DFT results

## Sc2Al4O9 (P-3c1)
r2SCAN results
E_form: -3.4 eV/atom

## CsLi2TaS4 (I-42m), element: Li
PBEsol, harmonic results
lowest Γ-point optical phonon frequency (PBEsol, negative if imaginary): 55 1/cm
ω_max(Γ) (PBEsol, no NAC): 428 1/cm
PBEsol frequency of the softest cell-doubling mode (negative values denote imaginary modes): 27 1/cm
PBEsol minimum phonon frequency ω_min (negative if imaginary, otherwise set to 0): 0 1/cm
maximum lattice vibrational frequency at the PBEsol level: 438 1/cm
centroid of the PBEsol phonon density of states: 190 1/cm

## Mg2SnF6 (P-31m)
r2SCAN results
E_form: -3.3 eV/atom

## GdTiTeI5 (P1)
r2SCAN results
E_form: -1.2 eV/atom

## In5BiSb4 (I-4)
r2SCAN+rVV10 results
ρ: 5.98 g/cm3
energy above the lowest-energy combination of other phases: 0 meV atom⁻¹
cohesion energy: 2.86 eV/atom
total DOS at the Fermi energy: 0.00 per eV per atom

## BaFeCu2As2 (Cmcm)
r2SCAN results
E_form: -0.5 eV/atom

## YV6Sn6 (P6/mmm)
r2SCAN+rVV10 results
E_form: -0.3 eV/atom

## RbNi2As4 (I4/mmm)
r2SCAN+rVV10 results
E_form: -0.3 eV/atom

## orthorhombic SrZrO3 (Pnma)
the RPA on formation and cohesion (on PBEsol's orbitals) results
atomisation energy per atom within the random phase approximation (RPA): 6.47 eV/atom

## delafossite CuTaN2 (R-3m)
r2SCANh results
theoretical minimum vertical gap between the valence and conduction bands: 1.60 eV
ρ: 9.17 g/cm3
energy above the lowest-energy combination of other phases: 135 meV atom⁻¹

## RbAgPO4 (Pccm)
r2SCAN results
atomic volume: 18 Å3/atom

## Rb2Mn3Cl8 (P-3m1)
r2SCAN+rVV10 results
net magnetic moment μ: 0.0 μ_B/atom